{"formula": "amorphous form of Ga2O3", "case": "H atom (neighbours Ga at 1.61 Å (which has 3 O), Ga at 1.74 Å (4 O); nearest O at 2.20 and 2.37 Å; H at 2.18 Å) at an O vacancy holding two H (charge 0; as two H on metals; the missing O was bonded to 3 Ga; nearest metals Ga at 1.6 Å, Ga at 2.0 Å, Ga at 2.1 Å, Ga at 3.0 Å and Ga at 3.6 Å)", "xc": "HSE06 on r2SCAN geometries", "remark": "such values missed their lab check, which had only other elements; a learned potential made the glass", "C_Q (e²qQ/h) of ²H [MHz]": 0.102, "asymmetry parameter of the nuclear quadrupole interaction": 0.12}
{"formula": "elementary step CH3OH* → CH3O* + H* on F-covered Ir(211) with 12.8 preadsorbed F atoms per nm²", "case": "A = 1.09 nm²", "xc": "optB88-vdW//rev-vdW-DF2", "remark": "the same calculation in rev-vdW-DF2 missed its lab check on clean surfaces' barriers; the layer rearranges into a higher form than its reference, and a lower one may exist; the barrier may be far too high, as the path may not begin at the reactant's lowest pose", "E_a of the reverse step, with the products adsorbed apart as the reference [eV]": 0.63}
{"formula": "beta-Si3N4", "case": "carbon–boron complex (C_N–B_Si), N site with 3 Si ligands, mean bond length 1.73 Å, net spin moment 0 μB when the charge is 0 and 1 μB when it is -1", "xc": "HSE06 + one-dimensional multiphonon theory", "remark": "from an extrapolated curve; depends on where the coupling is taken; such values missed their lab check badly, and real capture can be far faster", "direct MPE electron capture cross section at 300 K (initial charge 0) [cm²]": 1.5e-14, "direct MPE electron capture cross section at 150 K (initial charge 0) [cm²]": 1.9e-14, "direct MPE electron capture cross section at 450 K (initial charge 0) [cm²]": 1.4e-14, "C_n (300 K, direct multiphonon capture, defect charge q = 0 before capture) [cm³/s]": 2.1e-07, "thermal activation energy of σ_n near 300 K, electron capture at q = 0 [eV]": -0.01}
{"formula": "clean palladium (111) surface", "case": "ordered monolayer of the carboxylic acid C7H6O2 (R-COOH → RCOO* + ½ H2, R = phenyl)", "xc": "optB88-vdW on rev-vdW-DF2 geometries", "remark": "not checked against measurements; r2SCAN+rVV10's magnetism here may be an artefact; a small difference, which magnifies errors", "energy change per molecule added on taking the packing density from 3.81 to 4.36 per nm² (negative if energy is released) [eV]": -1.0}
{"formula": "vacancy-compensated La-doped Pca2₁ Hf0.5Zr0.5O2, La on 12.5% of cation sites and vacancies on 3.12% of O sites", "case": "(111) film, +2% epitaxial strain, one Hf14Zr14La4O62 SQS supercell", "xc": "r2SCAN+rVV10", "remark": "the polar phase is strongly distorted", "average Bader charge per La atom [e]": 2.15}
{"formula": "IrSi", "sg": "Pnma", "case": "lithium on the iridium site (Li_Ir)", "xc": "optB86b-vdW on r2SCAN geometries", "remark": "not checked against measurements", "solution energy of Li relative to bulk Li and bulk Ir [eV]": 0.34}
{"formula": "a Si vacancy near the interface of HfO2/SiO2 on Si0.75Ge0.25(001) strained to Si", "case": "3.1 Å into the Si0.75Ge0.25 from interface 4, the lower (001) face of Si0.75Ge0.25 against SiO2, at a site bonded to 2 Ge + 2 Si", "xc": "TASK", "remark": "one site in one model; not converged with the cell's size; the same calculation in HSE06 missed its lab check", "energy of the -1/-2 transition level relative to the valence-band edge of Si0.75Ge0.25 [eV]": 0.52}
{"formula": "elementary step PtO(CH2CHCH2)* + * → Pt(CH2CHCH2)* + O* on Pt(111)", "xc": "harmonic transition-state theory on r2SCAN+rVV10//rev-vdW-DF2", "remark": "the same calculation in rev-vdW-DF2 missed its lab check on barriers", "log10(k_1/s⁻¹), forward step, T = 200 °C": 12.5, "log10(k_1/s⁻¹), forward step, T = 300 °C": 12.5, "log10(k_1/s⁻¹), forward step, T = 400 °C": 12.5, "log₁₀(k_−1/s⁻¹), reverse step, per site with θ = 1 for each reacting adsorbate, T = 300 °C": 7.5}
{"formula": "Mo3Si", "sg": "Pm-3n", "case": "Mn migration by the interstitial mechanism", "xc": "RPBE on r2SCAN geometries", "remark": "not checked against measurements", "migration energy for three-dimensional diffusion [eV]": 0.91, "solution energy at the highest saddle point, relative to bulk Mn [eV]": 5.72}
{"formula": "the aqueous cleavage of the Al-N bond of Al(OH)2(H2O)-NH2 (a cluster model of AlN) by HF", "case": "3 further explicit waters, etchant at 1 mol/L, a path on which the metal first binds the new group", "xc": "PBE0-D3(BJ)/SMD//B3LYP-D4", "remark": "this method missed its lab check; includes the metal's uptake of water; the metal may hold too few waters", "free energy of the pre-reaction complex with respect to the isolated reactants at 25 °C [kJ mol⁻¹]": -0.7, "ΔG‡(TS1) vs. separated reactants (Al–F formation + H transfer, 25 °C) [kJ mol⁻¹]": 22.5, "Gibbs energy with respect to the infinitely separated reactants of the intermediate with the bond intact and a new group other than water coordinated to the metal at 25 °C [kJ mol⁻¹]": -32.3, "Gibbs free energy of TS2 (Al–N bond cleavage) relative to the separated reactants at 25 °C [kJ mol⁻¹]": -1.6, "product-complex free energy at 25 °C, referenced to the free reactants [kJ mol⁻¹]": -50.1}
{"formula": "amorphous form of In2O3", "case": "O atom (bonded to 3 In; 3.88 Å from the defect) at interstitial H (charge -1; as a hydroxyl; nearest metals In at 2.3 Å, In at 2.6 Å, In at 2.7 Å, In at 2.9 Å and In at 3.0 Å)", "xc": "LAK on r2SCAN geometries", "remark": "such values missed their lab check; a learned potential made the glass; metals trap two of the electrons, and in HSE06 such forms are almost never as stable as charge +1; includes a lasting rearrangement of the glass; the sign means little, as η is near 1", "oxygen-17 quadrupolar coupling C_Q [MHz]": 3.59}
{"formula": "4H-SiC(0001) slab with one H adsorbed on every first-layer Si atom", "case": "band of the skeletal bend at N bonded to two C and Hf (mixed with the skeletal bend at Hf bonded to three N and Si; torsion of CH3 bonded to N; 2 modes per cell) at the reacting site after the step Si-H* + Hf(NMe2)4 → Si-Hf(NMe2)3* + HNMe2, simulation cell of 1.0 nm²", "xc": "r2SCAN+rVV10", "remark": "the product may have lower forms; less sure, as it couples to atoms that were held", "intensity-weighted average harmonic wavenumber [cm-1]": 301, "harmonic band position after H → D exchange [cm-1]": 266}
{"formula": "Pd at the Rh/β-Si3N4 coincidence phase boundary, (111) plane of Rh against (0001) plane of β-Si3N4", "case": "1.56 nm² of interface per solute atom, surface cell ratio 25:3, relative rotation 30°, residual Si3N4 strain 2% / 2%", "xc": "PBEsol", "remark": "not checked against measurements; an idealized interface, with no sites tried inside the Si3N4", "minimum segregation energy over all sites, relative to a substitutional site in bulk Rh (negative if bound) [eV]": -0.51}
{"formula": "InP", "sg": "P63mc", "case": "wurtzite structure, in shear on (10-10) along [-12-10], other stresses relaxed", "xc": "HSE06 on r2SCAN geometries", "remark": "on a coarse k-mesh that may miss the band edges", "energy gap E_g at the strain of maximum r2SCAN stress [eV]": 0.73}
{"formula": "bare amorphous Al2O3", "case": "one impact of a neutral 25 eV Ar atom, incident along the normal, on a line that passes 0.83 Å from O 1.5 Å below the top and 1.21 Å from Al 1.9 Å below the top, slab at 0 K, depths below the host's highest atom, negative above it", "xc": "r2SCAN molecular dynamics", "remark": "one trajectory, not a mean; a learned potential made the glass", "slab kinetic energy at 1.2 fs [eV]": 0.00, "slab kinetic energy at 7.1 fs [eV]": 0.00, "slab kinetic energy at 13.1 fs [eV]": 0.07, "slab kinetic energy at 19.7 fs [eV]": 2.31, "slab kinetic energy at 21.2 fs [eV]": 3.70, "slab kinetic energy at 30.4 fs [eV]": 9.22}
{"formula": "amorphous indium gallium zinc oxide with an atomic ratio of In:Ga:Zn = 5:1:6", "case": "Zn atom (bonded to 4 O; 2.86 Å from the defect) at an O vacancy (charge 0; the missing O was bonded to 2 In and 2 Zn; nearest metals In at 1.6 Å, In at 1.9 Å, Zn at 2.3 Å, Zn at 2.7 Å and Zn at 2.9 Å)", "xc": "r2SCAN", "remark": "not checked against measurements; a learned potential made the glass; with the core hole its sign may differ", "Zn 1s XPS binding energy shift (initial-state approximation) referenced to the mean of all Zn sites in the defect-free film [eV]": 0.28, "initial-state Zn 1s core-level shift (CLS) from the same atom's binding energy in the pristine structure [eV]": 0.05}